DFT results

## GaN, Ca–Cd defect pair (Ca_{Ga}–Cd_{Ga}), charge +1, spin 3/2, about C1 symmetry, nucleus: N with 3 Ga at 1.96 to 1.98 Å and 1 Ca at 2.26 Å, with the most spin
PBEsol on HSE06 geometries results
remark: a state with opposed spins is lower; the ground state is unsure
¹⁴N Fermi contact hyperfine constant: 3.69 MHz
¹⁴N anisotropic hyperfine constant b (A∥ = a + 2b): 5.14 MHz
C_Q(¹⁴N): -0.35 MHz
Voronoi spin population of the atom: 0.355 electrons

## h-BN, Mg–vacancy defect pair (Mg_{B}–V_{N}), at the measured lattice, charge +1, spin 1/2, about Cs symmetry, nucleus: N with 2 B at 1.42 Å and 1 Mg at 1.98 Å, with the most spin, mean of 2 alike
r2SCAN on HSE06 geometries results
remark: in a test radical the isotropic part was over 25% off the all-electron value
¹⁴N Fermi contact hyperfine constant: 49.2 MHz
¹⁴N anisotropic hyperfine constant b (A∥ = a + 2b): 20.5 MHz

## AlN, Ga–Zn defect pair (Ga_{Al}–Zn_{Al}), charge +1, spin 1, about Cs symmetry, nucleus: N with 2 Al at 1.90 Å, 1 Ga at 1.98 Å and 1 Zn at 2.11 Å, 3.25 Å from the atom with the most spin
DD-PBE0 on HSE06 geometries results
¹⁴N Fermi contact hyperfine constant: 7.62 MHz
¹⁴N anisotropic hyperfine constant b (A∥ = a + 2b): 13.0 MHz
C_Q(¹⁴N): 4.79 MHz
Voronoi spin population of the atom: 0.557 electrons